DFT results

Cu2Y5 (space group C2/c, #15) by r²SCAN => occupation n_4d per Y atom 2.1, occupied Y 4d band centre relative to EF -1.17 eV, occupation n_3d per Cu atom 9.6, occupied Cu 3d band centre relative to EF -3.35 eV
Ba2SbO2Se2 (space group I4/mmm, #139) by r²SCAN => occupation n_5p per Ba atom 6.0, occupied Ba 5p band centre relative to EF -12.60 eV, occupation n_5s per Sb atom 1.5, occupied Sb 5s band centre relative to EF -8.50 eV, occupation n_5p per Sb atom 1.6, occupied Sb 5p band centre relative to EF -5.01 eV
AlZn4Ba2Ge3 (space group P-4m2, #115) by r²SCAN => occupation n_4s per Ge atom 1.7, occupied Ge 4s band centre relative to EF -8.38 eV, occupation n_4p per Ge atom 3.9, occupied Ge 4p band centre relative to EF -2.52 eV
MnCuP2O7 (space group C2, #5) by r²SCAN+U => occupation n_2p per O atom 4.9, O 2p-band center vs. VBM (occupied states) -4.52 eV
Ga6ZnMg (space group P4/mmm, #123) by r²SCAN => occupation n_3d per Zn atom 10, occupied Zn 3d band centre relative to EF -7.76 eV, occupation n_4s per Ga atom 1.3, occupied Ga 4s band centre relative to EF -5.62 eV, occupation n_4p per Ga atom 2.1, occupied Ga 4p band centre relative to EF -4.22 eV
Rh3Hf2 (space group C2/m, #12) by r²SCAN => occupation n_5d per Hf atom 2.8, occupied Hf 5d band centre relative to EF -3.23 eV, occupation n_4d per Rh atom 8.3, occupied Rh 4d band centre relative to EF -2.99 eV
InMgY (space group P63/mmc, #194) by r²SCAN => occupation n_4d per Y atom 2.4, occupied Y 4d band centre relative to EF -1.80 eV, occupation n_5s per In atom 1.3, occupied In 5s band centre relative to EF -5.80 eV, occupation n_5p per In atom 2.8, occupied In 5p band centre relative to EF -1.95 eV
YCuSnSe3 (space group P21/m) by r²SCAN+rVV10 => occupation n_4d per Y atom 1.9, occupation n_3d per Cu atom 9.8, Cu 3d-band center vs. VBM (occupied states) -2.11 eV, occupation n_5s per Sn atom 1.9, Sn 5s-band center vs. VBM (occupied states) -5.95 eV, occupation n_5p per Sn atom 1.6
Y3Fe2Ge7 (space group Cmmm) by r²SCAN => occupation n_4p per Ge atom 2.8, occupied Ge 4p band centre relative to EF -3.28 eV
PaCa2Na3S6 (space group C2/m, #12) by r²SCAN => occupation n_6d per Pa atom 2.8, occupation n_5f per Pa atom 1.7, Pa 5f-band center vs. VBM (occupied states) -0.69 eV, occupation n_3p per S atom 5.0, S 3p-band center vs. VBM (occupied states) -1.13 eV
C4H12Cl2PdS2 (space group P21/c, #14) by r²SCAN+rVV10 => occupation n_4d per Pd atom 8.9, Pd 4d-band center vs. VBM (occupied states) -1.68 eV, occupation n_2p per C atom 3.4, occupation n_1s per H atom 0.6, H 1s-band center vs. VBM (occupied states) -5.18 eV, occupation n_3p per S atom 4.0
La6As2TeS3 (space group C2/m) by r²SCAN+rVV10 => occupation n_5d per La atom 2.0, occupation n_4f per La atom 0.2, occupied La 4f band centre relative to EF -2.36 eV, occupation n_4s per As atom 1.5, occupied As 4s band centre relative to EF -10.56 eV, occupation n_4p per As atom 3.7